Simulation summary

| crystal | space group | case | theory | remark | result |
|---|---|---|---|---|---|
| ZrNBr | R-3m | - | optB86b-vdW | - | magnetic moment 0.00 μB/atom |
| Mo₄Sr₅Ba₇N₁₆ | P2₁ | - | HSE06 hybrid DFT | - | volume 19.9 Å³/atom |
| Ga₂CuTa | P4/mmm | - | r2SCAN meta-GGA | - | formation energy -0.20 eV/atom |
| Al₃GaO₆ | R3̄ | arsenic interstitial (Asᵢ) | r2SCAN, against HSE06's band edges | - | defect's donor level, below the conduction-band bottom 1.72 eV; defect's acceptor level, above the valence-band top 5.16 eV; defect's deepest level, from the nearer band edge 2.57 eV |
| In₆Ni₅Nd₇Ge₃(101̄0) surface | P6̄ | - | r2SCAN meta-GGA | - | adsorption energy of whole H2O in r2SCAN -0.92 eV |
| Y₂Si₃ | P1̄ | - | r2SCAN meta-GGA | - | magnetic moment 0.00 μB/atom |
| Hf₃Sc₂BN₄ | C2/m | - | r2SCAN meta-GGA | - | volume 12.0 Å³/atom |
| NbTl₃Te₄ | I4̄3m | - | r2SCAN+rVV10 | - | calculated band gap 1.55 eV |
| Ga₃₁OsSb₈As₂₄ | Cm | - | r2SCAN+rVV10 | - | largest atomic moment 0.25 μB; magnetisation 0.00 T; lead of parallel spins over the best other order -15 meV per magnetic atom |
| FeMnY₂O₆ | P2₁/c | - | r2SCAN+U | - | largest atomic moment 3.94 μB; lead of parallel spins over the best other order -73 meV per magnetic atom |
| SrMg2Ag4 | I4/mmm | - | r2SCAN+rVV10 | - | elongation of the equilibrium shape 1; flatness of the equilibrium shape 1.04; share of the equilibrium shape on its main form of face 39 %; mean surface energy of the equilibrium shape 0.975 J/m²; formation energy of a 5 nm particle -0.051 eV per atom; sphericity of the equilibrium shape 0.97 |
| Ta₃Mg₅N₈(011̄2) surface | R3̄m | - | PET-MAD, on structures that it relaxed and DFT didn't | on the Mg3TaN4 side of (01−12), next to N and Ta | barrier to splitting gaseous H2 by a learned potential, which relaxed the structures 0.382 eV; transition-state energy for splitting H2 by a learned potential, which relaxed the structures 0.38 eV; energy of H2's fragments side by side by a learned potential, which relaxed the structures -0.30 eV |
| Bi₈La₁₀O₂₇(001) surface | P1 | - | r2SCAN meta-GGA | - | surface energy 0.31 J/m2 |
| Ni₂₁Ce₂B₆(110) surface | Fm3̄m | without spin polarization | r2SCAN meta-GGA | - | surface energy 2.17 J/m2 |
| MoSmO₄F | P2₁/c | - | HSE06 hybrid DFT | - | volume 14.8 Å³/atom |
| Hf₄C₂O(101) surface | C2/m | - | r2SCAN meta-GGA | - | work function 3.05 eV |
| delafossite copper indium oxide | - | bands: hse06, direction: fastest, kelvin: 300, field: 100, length: 50 | ensemble Monte Carlo (on r2SCAN's valleys corrected by HSE06) | still rising where the simulation ends | maximum drift velocity of electrons 1.72 10⁷ cm/s |
| HfNiBr₆(0001) surface | P3̄1c | - | r2SCAN+rVV10 | - | ionization potential 7.11 eV |
| orthorhombic gallium ferrite | - | neutral missing iron atom (V_{Fe}), Fe-rich chemical potentials | r2SCAN+U | - | formation energy 7.77 eV |
| MoTi₇N₈ | Fm3̄m | - | r2SCAN+rVV10 | - | bulk modulus 311 GPa |
| BaGa2O4 | P21/c | - | r2SCAN (on a learned potential's structures, which DFT didn't relax again where its forces were small, with any size correction from that potential's own relaxations) | - | migration barrier for interstitial Cu along the easiest path 1.676 eV |
| Ho2NiIn | P4/mmm | (110) surface, no spin | r2SCAN meta-GGA | - | surface energy 1.06 J/m2 |
| Tb5SnTe4 | I4/m | - | DFT (PBEsol) | - | volume 28.5 Å³/atom |
| C16 NiZr₂(100) surface | I4/mcm | without spin polarization | r2SCAN meta-GGA | - | work function 3.74 eV |